[harmonic transition-state theory on RPBE//rev-vdW-DF2] dissociation of adsorbed cyclo[C(CH₃)CH₂CH₂CH₂CH] into adsorbed cyclo[C(CH₃)CH₂CH₂CHCH] and adsorbed H on the Si-terminated (210) surface of HfSi (cell axes ordered b < c < a): 300 °C reverse rate constant per site at unit coverages, log10(k/s⁻¹) = 10.6, log10 of the reactive sticking coefficient at 300 °C = -13.5
[harmonic transition-state theory on r²SCAN+rVV10//rev-vdW-DF2] reaction Mo(PhMe)2* → Mo(cyclo[C(CH2)CHCHCHCHCH])(PhMe)* + H* on Mo(110) precovered with 9.1 O per nm², surface cell area 1.75 nm² (remark: the same calculation in rev-vdW-DF2 missed its lab check on clean surfaces' barriers; the barrier may be too high, as the path starts above the reactants' lowest state; the layer rearranges into a higher form than its reference, and a lower one may exist): 300 °C reverse rate constant per site at unit coverages, log10(k/s⁻¹) = -12.1
[harmonic transition-state theory on optB88-vdW//rev-vdW-DF2] reaction Ru(PhEt)(chd)* + O* → Ru(PhEt)* + cyclo[CH(O)CH2CH2CHCHCH]* on Ru(10-15), PhEt: ethylbenzene, chd: 1,3-cyclohexadiene (remark: the same calculation in rev-vdW-DF2 missed its lab check on barriers; an adsorbate's ring lies on the surface, and has nearly left its metal; the saddle is only one stage's, and another may be higher; the barrier may be too low, as DFT didn't follow the whole path; the barrier may be far too high, as the path may not begin at the reactant's lowest pose; the path may not begin at the reactant's pose; DFT didn't follow the whole path; the saddle is mainly another motion than the bond's breaking): 300 °C reverse rate constant per site at unit coverages, log10(k/s⁻¹) = -7.1
[harmonic transition-state theory on r²SCAN+rVV10//rev-vdW-DF2] the reaction SiH2I2* → SiHI2* + H* on Si-terminated IrSi(011) (axes b < a < c) precovered with 5.1 F per nm², 1.57 nm² cell (remark: the same calculation in rev-vdW-DF2 missed its lab check on clean surfaces' barriers; the saddle is mainly another motion than the bond's breaking): 300 °C reverse rate constant per site at unit coverages, log10(k/s⁻¹) = -5.2
[harmonic transition-state theory on RPBE//rev-vdW-DF2] reaction Ir(C2H4)2(Cp)* → Ir(cyclo[CCHCHCHCH])(C2H4)2* + H* on Ir(100) (remark: an adsorbate's ring lies on the surface, and has nearly left its metal): 300 °C reverse rate constant per site at unit coverages, log10(k/s⁻¹) = -15.6
[harmonic transition-state theory on rev-vdW-DF2] reaction Al(iPr-amd)(C2H5)2* → Al(iPr-amd)(C2H5)* + C2H5* on Al-terminated NiAl(100), iPr-amd: N,N'-diisopropylacetamidinate (remark: this method missed its lab check on barriers): 300 °C reverse rate constant per site at unit coverages, log10(k/s⁻¹) = 0.2, log10 of the reactive sticking coefficient at 300 °C = 0.0
[harmonic transition-state theory on RPBE//rev-vdW-DF2] decomposition of Al(C2H5)2(Cp)* into Al(C₂H₅)₂* and (Cp)* on Al/Ru-terminated RuAl(110): 300 °C reverse rate constant per site at unit coverages, log10(k/s⁻¹) = 6.3, log10 of the reactive sticking coefficient at 300 °C = -0.3
[harmonic transition-state theory on optB88-vdW//rev-vdW-DF2] SiH₂I₂* → SiHI₂* + H* on the Si-terminated NbSi₂(10-12) surface with 7.8 CH₃/nm² preadsorbed, surface cell area 1.53 nm² (remark: the same calculation in rev-vdW-DF2 missed its lab check on clean surfaces' barriers; the surface itself rearranges; the layer rearranges into a higher form than its reference, and a lower one may exist; an adsorbate has partly split; may include a further rebuilding of the surface): 300 °C reverse rate constant per site at unit coverages, log10(k/s⁻¹) = 0.9